When a single Hf adatom at a close-packed step on the W(110) surface is calculated with r2SCAN+rVV10 (remark: the slab's magnetism may be an artefact), the minimum W distance at the step's foot is 2.70 Å, the Bader atomic charge at the step foot is 0.96 e and the Hirshfeld local magnetic moment magnitude at the bottom of the step is 0.01 μ_B.